Simulation summary

| crystal | symmetry | system | theory | remark | result |
|---|---|---|---|---|---|
| (100) AlGa$_{2}$PtLa surface | Imm2, #44 | 17.0 Å film | DFT-PBEsol | - | density of states within about 0.2 eV of the Fermi level 0.581 states/eV per atom |
| Ag$_{2}$Mg$_{6}$Sr | P4/mmm, #123 | yttrium substituting for strontium, 1 in 4 | OFR2 | - | substitution energy 0.21 eV |
| ScPtGe | Pnma | neutral Pt interstitial, 24-atom cell, from the pure elements | DFT-PBEsol | - | formation energy 1.65 eV |
| Sn$_{2}$Rh | - | (101)-oriented film, about 11 Å thick, with Ge for the outermost Sn | DFT-PBEsol | - | work function 4.54 eV |
| IrHfGe | Pnma, #62 | - | BEEF-vdW | - | density of states within about 0.4 eV of the Fermi level 0.539 states/eV per atom |
| (101) ZnNi$_{2}$Y$_{3}$ surface | P4/mmm, #123 | 12.9 Å film | DFT-r2SCAN | - | surface energy 1.51 J/m2 |
| PuSi | Pnma | Ge substituting for Si, 25% Ge | PBEsol+SOC | - | density of states within about 0.4 eV of the Fermi level 2.535 states/eV per atom; net spin moment of the cell 20.75 μB; largest spin moment on one atom 4.813 μB; largest orbital moment on one atom, in size 2.462 μB |
| GaMnTiC | P6$_{3}$mc, #186 | neutral manganese interstitial, 32-atom cell | DFT-HSE06 | doubtful | net spin moment of the cell 22.38 μB |
| Mo$_{8}$WTa$_{3}$ | P1, #1 | neutral tantalum-site vacancy (site 2 of 3), 24-atom cell | DFT-r2SCAN | - | largest shift of a host atom 0.101 Å |
| MnTaTe$_{2}$ | P2$_{1}$/c, #14 | - | r2SCAN+D3(BJ) | - | formation energy -0.20 eV/atom |
| ZnNi$_{6}$Mn | P4/mmm, #123 | indium substituting for zinc, 1 in 4 | SOGGA | doubtful: it includes the strain energy of another functional's geometry | substitution energy 0.38 eV |
| (110) RhGdSi surface | Pnma, #62 | 3.7 Å film | DFT-r2SCAN | - | work function 3.34 eV |
| RhCu3 | I4/mmm | Li substituting for Cu (site 1 of 2), 1 in 24 | DFT-PBEsol | - | substitution energy -0.21 eV |
| AuPdSrSi$_{2}$ | I$\bar{4}$m2, #119 | - | vdW-DF2 | - | density of states within about 0.4 eV of the Fermi level 0.471 states/eV per atom |
| CuSr$_{2}$Ba$_{2}$ | P4/mmm, #123 | gold substituting for copper, 25% Au | DFT-r2SCAN | - | lattice constant a 6.282 Å; lattice constant c 6.413 Å; mean distance from the doped site to its 6 nearest neighbours 3.175 Å; change in volume per atom 0.434 % |
| Hf2CoAu | P21/m, No. 11 | - | DFT-r2SCAN | - | volume 17.8 Å³/atom |
| L12 FeNi$_{3}$ | - | beryllium substituting for iron, 1 in 8 | DFT-r2SCAN | doubtful: it includes the strain energy of another functional's geometry | substitution energy -0.17 eV |
| Pb6S2TeSe3 | Cm | - | DFT-r2SCAN | doubtful | hole mass (harmonic mean over directions) 0.144 m_e |
| molybdenum(VI) dichloride dioxide (MoO$_{2}$Cl$_{2}$) | - | nitrogen substituting for oxygen (site 2 of 2) in a sheet, 25% N | LAK | - | calculated widest gap near the Fermi level 2.055 eV; calculated gap between filled and empty levels 0.000 eV |
| (100) Fe$_{2}$ThSi$_{2}$ surface | I4/mmm, #139 | 6.0 Å film | DFT-PBEsol | - | surface energy 2.48 J/m2 |
| (100) Zn$_{2}$BeMgO$_{4}$ surface | I$\bar{4}$2m, #121 | 8.8 Å film | BEEF-vdW | doubtful: it includes the strain energy of another functional's geometry | surface energy 2.61 J/m2 |
| Hf$_{3}$CaN$_{4}$ | P6$_{3}$/mmc, #194 | - | HSEsol | - | density of states within about 0.4 eV of the Fermi level 0.205 states/eV per atom |
| calcium orthovanadate (Ca$_{3}$V$_{2}$O$_{8}$) | C2/m, #12 | iridium substituting for calcium (site 1 of 2), 1 in 12 | DFT-HSE06 | - | lattice constant a 10.19 Å; lattice constant b 5.506 Å; lattice constant c 6.572 Å; change in volume per atom 0.394 % |
| CaAsP | Pm, #6 | - | r2SCAN+rVV10 | doubtful: it includes the strain energy of another functional's geometry | energy of mixing from CaAs2 and CaP2 in the P21/m structure 25.5 meV/atom |
| ZnZrSc$_{4}$ | P4/mmm, #123 | - | DFT (LDA) | - | density of states within about 0.4 eV of the Fermi level 1.377 states/eV per atom |
| InSiTe$_{3}$ | P$\bar{3}$1m, #162 | rhodium substituting for tellurium, 16.7% Rh | r2SCAN+rVV10 | - | calculated gap between filled and empty levels 0.000 eV |
| (11$\bar{2}$0) Al$_{2}$Ga$_{3}$P$_{3}$Sb$_{2}$ surface | R3m, #160 | 8.1 Å film | r2SCAN+SOC | - | electron affinity 4.05 eV |
| (110) Ag$_{5}$Ti$_{2}$ surface | I4/mmm, #139 | 4.1 Å film | DFT-HSE06 | - | work function 4.01 eV |
| ZnAg$_{2}$SiO$_{4}$ | Pc, #7 | - | rMS-RPBEl | - | calculated band gap 0.74 eV |
| SnIn$_{2}$CuAu$_{2}$ | P$\bar{4}$m2, #115 | - | DFT-HSE06 | - | density of states within about 0.4 eV of the Fermi level 0.314 states/eV per atom |
| nickel(II) telluride (NiTe) | R3m, #160 | (11$\bar{2}$0) facet, 5.2 Å film | DFT-r2SCAN | - | density of states within about 0.2 eV of the Fermi level 0.654 states/eV per atom |
| In$_{2}$Ni$_{4}$TiZr$_{3}$Sb$_{2}$ | C2, #5 | - | PET-OMat-S (machine-learned potential) | - | volume 18.9 Å³/atom |